DFT results

| compound | symmetry | functional | remark | ΔH_mix relative to ZrTi3O8 (C2/m) and ZrHf3O8 (C2/m) [meV/atom] |
|---|---|---|---|---|
| ZrHfTi2O8 | P-1 | SCAN | doubtful: it includes the strain energy of another functional's geometry | 5.560 |